Simulation summary

rev-vdW-DF2 gives the reaction NH* → H* + N* on Ir(211) precovered with 9.1 NH per nm² (1.09 nm² cell) (remark: this method missed its lab check on clean surfaces' barriers; the layer rearranges into a higher form than its reference, and a lower one may exist; the barrier may be too high, as the path starts above the reactants' lowest state) a reverse activation energy relative to the separately adsorbed products of 0.81 eV.